Computed values

We ran r2SCAN+rVV10 on a-Si$_{0.75}$Na$_{0.25}$O$_{1.625}$ (remark: a learned potential made the glass) and found that its harmonic lattice specific heat C$_V$ at 100 K is 0.315 kJ/(kg K), its harmonic lattice specific heat C$_V$ at 150 K is 0.470 kJ/(kg K), its harmonic lattice specific heat C$_V$ at 200 K is 0.595 kJ/(kg K), its harmonic lattice specific heat C$_V$ at 250 K is 0.697 kJ/(kg K), its harmonic lattice specific heat C$_V$ at 300 K is 0.782 kJ/(kg K) and its harmonic lattice specific heat C$_V$ at 400 K is 0.910 kJ/(kg K).

We ran r2SCAN+rVV10 on a-Ga$_{0.38}$Sn$_{0.33}$In$_{0.29}$O$_{1.665}$ (remark: a learned potential made the glass) and found that its harmonic lattice specific heat C$_V$ at 100 K is 0.170 kJ/(kg K), its harmonic lattice specific heat C$_V$ at 150 K is 0.253 kJ/(kg K), its harmonic lattice specific heat C$_V$ at 200 K is 0.317 kJ/(kg K), its harmonic lattice specific heat C$_V$ at 250 K is 0.366 kJ/(kg K), its harmonic lattice specific heat C$_V$ at 300 K is 0.401 kJ/(kg K) and its harmonic lattice specific heat C$_V$ at 400 K is 0.447 kJ/(kg K).

We ran r2SCAN+rVV10 on amorphous Al75Te25 oxide (remark: a learned potential made the glass) and found that its harmonic lattice specific heat C$_V$ at 500 K is 0.714 kJ/(kg K) and its harmonic lattice specific heat C$_V$ at 600 K is 0.747 kJ/(kg K).

We ran r2SCAN+rVV10 on a-Al$_{0.57}$Hf$_{0.43}$O$_x$N$_y$ (N/(N+O) = 0.05) (remark: a learned potential made the glass) and found that its harmonic lattice specific heat C$_V$ at 500 K is 0.483 kJ/(kg K) and its harmonic lattice specific heat C$_V$ at 600 K is 0.504 kJ/(kg K).

When amorphous Co82Zr7B6Fe5 is calculated with r²SCAN (remark: a learned potential made the glass; some cells are partly ordered), the harmonic lattice specific heat C$_V$ at 500 K is 0.414 kJ/(kg K) and the harmonic lattice specific heat C$_V$ at 600 K is 0.418 kJ/(kg K).

When a-Si$_{0.52}$B$_{0.28}$Ge$_{0.12}$Sr$_{0.08}$O$_{1.78}$ is calculated with r2SCAN+rVV10 (remark: a learned potential made the glass), the harmonic lattice specific heat C$_V$ at 100 K is 0.265 kJ/(kg K), the harmonic lattice specific heat C$_V$ at 150 K is 0.393 kJ/(kg K), the harmonic lattice specific heat C$_V$ at 200 K is 0.501 kJ/(kg K), the harmonic lattice specific heat C$_V$ at 250 K is 0.591 kJ/(kg K), the harmonic lattice specific heat C$_V$ at 300 K is 0.669 kJ/(kg K) and the harmonic lattice specific heat C$_V$ at 400 K is 0.788 kJ/(kg K).

When a-Ti$_{0.44}$La$_{0.22}$Si$_{0.2}$Hf$_{0.14}$O$_{1.89}$ is calculated with r2SCAN+rVV10 (remark: a learned potential made the glass), the harmonic lattice specific heat C$_V$ at 100 K is 0.188 kJ/(kg K), the harmonic lattice specific heat C$_V$ at 150 K is 0.284 kJ/(kg K), the harmonic lattice specific heat C$_V$ at 200 K is 0.360 kJ/(kg K), the harmonic lattice specific heat C$_V$ at 250 K is 0.417 kJ/(kg K), the harmonic lattice specific heat C$_V$ at 300 K is 0.461 kJ/(kg K) and the harmonic lattice specific heat C$_V$ at 400 K is 0.521 kJ/(kg K).

When Ni$_{67}$Zr$_{33}$ metallic glass is calculated with r²SCAN (remark: a learned potential made the glass; some cells are partly ordered), the harmonic lattice specific heat C$_V$ at 500 K is 0.351 kJ/(kg K) and the harmonic lattice specific heat C$_V$ at 600 K is 0.354 kJ/(kg K).

When Co$_{21}$Fe$_{57}$Mo$_{10}$Ta$_{12}$ metallic glass is calculated with r²SCAN (remark: a learned potential made the glass), the harmonic lattice specific heat C$_V$ at 500 K is 0.320 kJ/(kg K) and the harmonic lattice specific heat C$_V$ at 600 K is 0.323 kJ/(kg K).

We ran r2SCAN+rVV10 on a-Nb$_{0.61}$Zr$_{0.39}$O$_{2.305}$ (remark: a learned potential made the glass) and found that its harmonic lattice specific heat C$_V$ at 500 K is 0.565 kJ/(kg K) and its harmonic lattice specific heat C$_V$ at 600 K is 0.585 kJ/(kg K).

We ran r2SCAN+rVV10 on a-Ge$_{32}$Se$_{28}$Te$_{40}$ (remark: a learned potential made the glass) and found that its harmonic lattice specific heat C$_V$ at 100 K is 0.192 kJ/(kg K), its harmonic lattice specific heat C$_V$ at 150 K is 0.222 kJ/(kg K), its harmonic lattice specific heat C$_V$ at 200 K is 0.236 kJ/(kg K), its harmonic lattice specific heat C$_V$ at 250 K is 0.244 kJ/(kg K), its harmonic lattice specific heat C$_V$ at 300 K is 0.248 kJ/(kg K) and its harmonic lattice specific heat C$_V$ at 400 K is 0.253 kJ/(kg K).

We ran r2SCAN+rVV10 on a-Ta$_{0.67}$Ba$_{0.33}$O$_{2.005}$ (remark: a learned potential made the glass) and found that its harmonic lattice specific heat C$_V$ at 500 K is 0.337 kJ/(kg K) and its harmonic lattice specific heat C$_V$ at 600 K is 0.348 kJ/(kg K).

When amorphous Ta74Ti26 oxide is calculated with r2SCAN+rVV10 (remark: a learned potential made the glass), the harmonic lattice specific heat C$_V$ at 100 K is 0.140 kJ/(kg K), the harmonic lattice specific heat C$_V$ at 150 K is 0.210 kJ/(kg K), the harmonic lattice specific heat C$_V$ at 200 K is 0.264 kJ/(kg K), the harmonic lattice specific heat C$_V$ at 250 K is 0.305 kJ/(kg K), the harmonic lattice specific heat C$_V$ at 300 K is 0.336 kJ/(kg K) and the harmonic lattice specific heat C$_V$ at 400 K is 0.376 kJ/(kg K).

We ran r2SCAN+rVV10 on (Al$_{2}$O$_{3}$)$_{0.259}$(B$_{2}$O$_{3}$)$_{0.18}$(SiO$_{2}$)$_{0.317}$(GeO$_{2}$)$_{0.245}$ glass (remark: a learned potential made the glass) and found that its harmonic lattice specific heat C$_V$ at 500 K is 0.917 kJ/(kg K) and its harmonic lattice specific heat C$_V$ at 600 K is 0.974 kJ/(kg K).

We ran r2SCAN+rVV10 on amorphous Al75Hf25 oxide (remark: a learned potential made the glass) and found that its harmonic lattice specific heat C$_V$ at 500 K is 0.611 kJ/(kg K) and its harmonic lattice specific heat C$_V$ at 600 K is 0.641 kJ/(kg K).

We ran r2SCAN+rVV10 on a-Si$_{0.69}$La$_{0.21}$Al$_{0.1}$O$_x$N$_y$ (N/(N+O) = 0.5) (remark: a learned potential made the glass) and found that its harmonic lattice specific heat C$_V$ at 500 K is 0.677 kJ/(kg K) and its harmonic lattice specific heat C$_V$ at 600 K is 0.718 kJ/(kg K).

When a-Si$_{0.65}$B$_{0.35}$O$_x$N$_y$ (N/(N+O) = 0.21) is calculated with r2SCAN+rVV10 (remark: a learned potential made the glass; the cells have voids), the harmonic lattice specific heat C$_V$ at 500 K is 1.04 kJ/(kg K) and the harmonic lattice specific heat C$_V$ at 600 K is 1.12 kJ/(kg K).

When a-Sn$_{0.68}$Al$_{0.18}$In$_{0.14}$O$_{1.84}$ is calculated with r2SCAN+rVV10 (remark: a learned potential made the glass), the harmonic lattice specific heat C$_V$ at 100 K is 0.158 kJ/(kg K), the harmonic lattice specific heat C$_V$ at 150 K is 0.242 kJ/(kg K), the harmonic lattice specific heat C$_V$ at 200 K is 0.309 kJ/(kg K), the harmonic lattice specific heat C$_V$ at 250 K is 0.361 kJ/(kg K), the harmonic lattice specific heat C$_V$ at 300 K is 0.399 kJ/(kg K) and the harmonic lattice specific heat C$_V$ at 400 K is 0.449 kJ/(kg K).

We ran r2SCAN+rVV10 on amorphous Ge17S83 (remark: a learned potential made the glass) and found that its harmonic lattice specific heat C$_V$ at 500 K is 0.608 kJ/(kg K) and its harmonic lattice specific heat C$_V$ at 600 K is 0.617 kJ/(kg K).

We ran r2SCAN+rVV10 on a-As$_{11}$Se$_{39}$Te$_{50}$ (remark: a learned potential made the glass) and found that its harmonic lattice specific heat C$_V$ at 100 K is 0.193 kJ/(kg K), its harmonic lattice specific heat C$_V$ at 150 K is 0.216 kJ/(kg K), its harmonic lattice specific heat C$_V$ at 200 K is 0.227 kJ/(kg K), its harmonic lattice specific heat C$_V$ at 250 K is 0.232 kJ/(kg K), its harmonic lattice specific heat C$_V$ at 300 K is 0.235 kJ/(kg K) and its harmonic lattice specific heat C$_V$ at 400 K is 0.238 kJ/(kg K).

We ran r2SCAN+rVV10 on a-Si$_{0.84}$B$_{0.16}$O$_x$N$_y$ (N/(N+O) = 0.74) (remark: a learned potential made the glass) and found that its harmonic lattice specific heat C$_V$ at 500 K is 0.992 kJ/(kg K) and its harmonic lattice specific heat C$_V$ at 600 K is 1.07 kJ/(kg K).

When a-Sn$_{0.38}$Zn$_{0.36}$Ga$_{0.26}$O$_{1.51}$ is calculated with r2SCAN+rVV10 (remark: a learned potential made the glass), the harmonic lattice specific heat C$_V$ at 100 K is 0.189 kJ/(kg K), the harmonic lattice specific heat C$_V$ at 150 K is 0.276 kJ/(kg K), the harmonic lattice specific heat C$_V$ at 200 K is 0.344 kJ/(kg K), the harmonic lattice specific heat C$_V$ at 250 K is 0.395 kJ/(kg K), the harmonic lattice specific heat C$_V$ at 300 K is 0.432 kJ/(kg K) and the harmonic lattice specific heat C$_V$ at 400 K is 0.479 kJ/(kg K).

We ran r2SCAN+rVV10 on a-Ge$_{20}$Se$_{59}$Te$_{21}$ (remark: a learned potential made the glass) and found that its harmonic lattice specific heat C$_V$ at 100 K is 0.202 kJ/(kg K), its harmonic lattice specific heat C$_V$ at 150 K is 0.238 kJ/(kg K), its harmonic lattice specific heat C$_V$ at 200 K is 0.255 kJ/(kg K), its harmonic lattice specific heat C$_V$ at 250 K is 0.264 kJ/(kg K), its harmonic lattice specific heat C$_V$ at 300 K is 0.270 kJ/(kg K) and its harmonic lattice specific heat C$_V$ at 400 K is 0.276 kJ/(kg K).

When a-Ge$_{32}$Sb$_{27}$Te$_{41}$ is calculated with r2SCAN+rVV10 (remark: a learned potential made the glass), the harmonic lattice specific heat C$_V$ at 500 K is 0.227 kJ/(kg K) and the harmonic lattice specific heat C$_V$ at 600 K is 0.228 kJ/(kg K).

When a-Ga$_{0.57}$In$_{0.43}$O$_{1.5}$ is calculated with r2SCAN+rVV10 (remark: a learned potential made the glass), the harmonic lattice specific heat C$_V$ at 100 K is 0.183 kJ/(kg K), the harmonic lattice specific heat C$_V$ at 150 K is 0.268 kJ/(kg K), the harmonic lattice specific heat C$_V$ at 200 K is 0.335 kJ/(kg K), the harmonic lattice specific heat C$_V$ at 250 K is 0.385 kJ/(kg K), the harmonic lattice specific heat C$_V$ at 300 K is 0.421 kJ/(kg K) and the harmonic lattice specific heat C$_V$ at 400 K is 0.468 kJ/(kg K).

We ran r2SCAN+rVV10 on a-Si$_{0.64}$N$_{0.36}$ (2.818 g/cm3) (remark: a learned potential made the glass) and found that its harmonic lattice specific heat C$_V$ at 500 K is 0.899 kJ/(kg K) and its harmonic lattice specific heat C$_V$ at 600 K is 0.947 kJ/(kg K).

When a-Zr$_{0.59}$Y$_{0.31}$Ta$_{0.1}$O$_{1.895}$ is calculated with r2SCAN+rVV10 (remark: a learned potential made the glass), the harmonic lattice specific heat C$_V$ at 500 K is 0.501 kJ/(kg K) and the harmonic lattice specific heat C$_V$ at 600 K is 0.517 kJ/(kg K).

When a-Si$_{0.43}$La$_{0.24}$Nb$_{0.19}$Al$_{0.14}$O$_{1.905}$ is calculated with r2SCAN+rVV10 (remark: a learned potential made the glass), the harmonic lattice specific heat C$_V$ at 100 K is 0.207 kJ/(kg K), the harmonic lattice specific heat C$_V$ at 150 K is 0.309 kJ/(kg K), the harmonic lattice specific heat C$_V$ at 200 K is 0.390 kJ/(kg K), the harmonic lattice specific heat C$_V$ at 250 K is 0.455 kJ/(kg K), the harmonic lattice specific heat C$_V$ at 300 K is 0.506 kJ/(kg K) and the harmonic lattice specific heat C$_V$ at 400 K is 0.579 kJ/(kg K).

When a-Ga$_{13}$Ge$_{25}$Se$_{62}$ is calculated with r2SCAN+rVV10 (remark: a learned potential made the glass), the harmonic lattice specific heat C$_V$ at 100 K is 0.220 kJ/(kg K), the harmonic lattice specific heat C$_V$ at 150 K is 0.267 kJ/(kg K), the harmonic lattice specific heat C$_V$ at 200 K is 0.290 kJ/(kg K), the harmonic lattice specific heat C$_V$ at 250 K is 0.302 kJ/(kg K), the harmonic lattice specific heat C$_V$ at 300 K is 0.309 kJ/(kg K) and the harmonic lattice specific heat C$_V$ at 400 K is 0.317 kJ/(kg K).

We ran r2SCAN+rVV10 on a-Ge$_{13}$P$_{10}$S$_{40}$Te$_{37}$ (remark: a learned potential made the glass; the alloy has partly unmixed) and found that its harmonic lattice specific heat C$_V$ at 100 K is 0.213 kJ/(kg K), its harmonic lattice specific heat C$_V$ at 150 K is 0.258 kJ/(kg K), its harmonic lattice specific heat C$_V$ at 200 K is 0.286 kJ/(kg K), its harmonic lattice specific heat C$_V$ at 250 K is 0.302 kJ/(kg K), its harmonic lattice specific heat C$_V$ at 300 K is 0.313 kJ/(kg K) and its harmonic lattice specific heat C$_V$ at 400 K is 0.325 kJ/(kg K).

We ran r2SCAN+rVV10 on a-Si$_{0.53}$Zr$_{0.21}$La$_{0.14}$P$_{0.12}$O$_{1.99}$ (remark: a learned potential made the glass) and found that its harmonic lattice specific heat C$_V$ at 100 K is 0.219 kJ/(kg K), its harmonic lattice specific heat C$_V$ at 150 K is 0.329 kJ/(kg K), its harmonic lattice specific heat C$_V$ at 200 K is 0.417 kJ/(kg K), its harmonic lattice specific heat C$_V$ at 250 K is 0.488 kJ/(kg K), its harmonic lattice specific heat C$_V$ at 300 K is 0.546 kJ/(kg K) and its harmonic lattice specific heat C$_V$ at 400 K is 0.632 kJ/(kg K).

We ran r2SCAN+rVV10 on a-Si$_{0.63}$Mg$_{0.37}$O$_x$N$_y$ (N/(N+O) = 0.3) (remark: a learned potential made the glass) and found that its harmonic lattice specific heat C$_V$ at 500 K is 1.00 kJ/(kg K) and its harmonic lattice specific heat C$_V$ at 600 K is 1.06 kJ/(kg K).